{"compound": "Ru2NiAl3", "space_group": "P4/mmm", "system": "(110)-oriented surface, film 8.4 angstroms in thickness", "method": "MGGAC", "work function [eV]": 4.90}
{"compound": "YZn2Al2", "space_group": "I4/mmm", "system": "In substituting for Al, 10% In substitution", "method": "DFT (PBEsol)", "density of states within about 0.4 eV of the Fermi level [states/eV per atom]": 0.276}
{"compound": "Ir7Cd", "space_group": "Immm", "method": "BEEF-vdW", "calculated band gap [eV]": 0.00}
{"compound": "PbVAsO6", "space_group": "P312", "system": "neutral vacant O site, 27-atom simulation cell, with respect to the elemental phases", "method": "r2SCAN meta-GGA", "remark": "doubtful", "formation energy [eV]": 2.03}
{"compound": "Y5NiTe4", "space_group": "I4/m", "method": "MACE-MPA-0 (machine-learned potential)", "volume [Å³ per atom]": 28.4}
{"compound": "Ir8Rh2Co", "space_group": "C2/m", "system": "(100)-oriented surface, film 13.2 angstroms in thickness", "method": "r2SCAN meta-GGA", "surface energy [J/m²]": 2.97}
{"compound": "Ba2HgAsSb", "space_group": "P-1", "system": "neutral vacant As site, 30-atom simulation cell, with respect to the elemental phases", "method": "r2SCAN meta-GGA", "formation energy [eV]": 1.89}
{"compound": "MgIn2ZnSn2", "space_group": "Ibam", "method": "r2SCAN+rVV10", "formation energy [eV per atom]": 0.01}
{"compound": "Mg4NiAu2", "space_group": "R-3m", "system": "(10-10)-oriented surface, film 5.2 angstroms in thickness", "method": "HSE06 hybrid DFT", "remark": "doubtful: it includes the strain energy of another functional's geometry", "surface energy [J/m²]": 1.10}
{"compound": "RbKNaSb", "space_group": "F-43m", "system": "(110)-oriented surface, film 5.8 angstroms in thickness", "method": "r2SCAN meta-GGA", "ionization potential [eV]": 1.93}
{"compound": "InGeTe3", "space_group": "P-31m", "method": "vdW-DF3-opt1", "remark": "doubtful: the gap is so narrow that the bands may be inverted", "hole mass (harmonic mean over directions) [m_e]": 0.232}
{"compound": "TiNi4", "space_group": "I4/m", "system": "(110)-oriented surface, film 15.9 angstroms in thickness", "method": "HSE06 hybrid DFT", "work function [eV]": 4.14}
{"compound": "BaAl2Ga2O7", "space_group": "P63/m", "method": "MACE-MPA-0 (machine-learned potential)", "volume [Å³ per atom]": 12.7}
{"compound": "Cr2TiO4", "space_group": "C2/c", "method": "r2SCAN meta-GGA", "largest spin moment on one atom [μB]": 3.094}
{"compound": "VNbCSn", "space_group": "P-3m1", "system": "neutral vacant C site (next to 6 V), 32 atoms per supercell", "method": "HSE06 hybrid DFT", "density of states within about 0.4 eV of the Fermi level [states/eV per atom]": 0.402}
{"compound": "MgYIr4", "space_group": "F-43m", "system": "Pt substituting for Ir, 25% Pt substitution", "method": "vdW-DF2", "density of states within about 0.4 eV of the Fermi level [states/eV per atom]": 0.869}
{"compound": "CdAlAsSe", "space_group": "R3m", "system": "(11-20)-oriented surface, film 6.2 angstroms in thickness", "method": "DFT (PBEsol)", "ionization potential [eV]": 5.52}
{"compound": "BaY4In5", "space_group": "P4/mmm", "method": "SOGGA", "remark": "doubtful: it includes the strain energy of another functional's geometry", "formation energy [eV per atom]": -0.52}
{"compound": "LaPtSn2", "space_group": "P21/m", "system": "Bi substituting for Sn (site 1 of 3), 1 in 16", "method": "r2SCAN+SOC", "density of states within about 0.4 eV of the Fermi level [states/eV per atom]": 0.338}
{"compound": "Ba3Mg2", "space_group": "P4/mmm", "method": "MS-PBEl", "density of states within about 0.2 eV of the Fermi level [states/eV per atom]": 1.012}
{"compound": "CdHg2STe2", "space_group": "C2", "system": "neutral Cd on the S site, 24 atoms per supercell", "method": "HSE06 hybrid DFT", "calculated widest gap near the Fermi level [eV]": 0.961, "calculated gap between filled and empty levels [eV]": 0.961}
{"compound": "SnSi7", "space_group": "I-42m", "method": "DFT (PBEsol)", "calculated widest gap near the Fermi level [eV]": 0.349, "calculated gap between filled and empty levels [eV]": 0.349}
{"compound": "SiTe2", "space_group": "P21/c", "system": "isolated sheet, layer count 1", "method": "rVV10", "electron affinity [eV]": 3.99}
{"compound": "Rb2YScSe4", "space_group": "P2/m", "system": "Hf substituting for Sc, site fraction 1/4", "method": "AK13", "largest spin moment on one atom [μB]": 0.470}